DFT results

Calculations on ordered Hg₀.₇₅Zn₀.₂₅Se₀.₇₅Te₀.₂₅ [Pmm2] with mTASK (remark: doubtful: the gap is so narrow that the bands may be inverted) yield an electron effective mass of 0.03 m_e.
Calculations on CaBePH [P3m1] with r2SCAN+SOC yield an electron effective mass of 0.54 m_e.